formula; symmetry; theory; result
Mg2 Na3 Pa1 Te6; C2/m; r²SCAN+rVV10; "average partial charge on sodium by Bader partitioning 0.85 e; average partial charge on magnesium by Bader partitioning 1.65 e; average partial charge on protactinium by Bader partitioning 1.96 e; average partial charge on tellurium by Bader partitioning -1.30 e"
Cs3RbV2O7; C2/m; r2SCAN; "electron effective mass along b 8.8 m_0; effective mass of electrons at an angle of 4° to [101] 9.0 m_0; me* at 22° from c 11 m_0"
Al1 Au1; Pnma; r2SCAN; "Au 5d partial density of states at the Fermi level per eV per Au atom 0.056; Al 3p partial density of states at the Fermi level per eV per Al atom 0.23"
VMoB3; Cmcm; r2SCAN; "Re εr at 633 nm wavelength -7.1; imaginary part of the dielectric function at 633 nm 21"
Gd1 Li1 O2; P2_1/c; r2SCAN; atomic volume 13.6 Å³ per atom
ZrRh; Cmcm; r2SCAN; "wavelength of the dip in reflectivity 440 nm; reflectance at the dip 43 %"
Eu2Co2GeC; Immm; r2SCAN; atomic volume 18.3 Å³ per atom
Mg1 N8 Na4 U3; R-3m; r2SCAN; "Mg-site Vzz 1.17 ×10²¹ V/m²; (Vxx − Vyy)/Vzz at the Mg site 0.00; magnitude of e²qQ/h at the Mg site 5.61 MHz; Mg NQR frequency ν_NQR (highest line) 1.68 MHz; U-site Vzz 74.8 ×10²¹ V/m²; (Vxx − Vyy)/Vzz at the U site 0.68"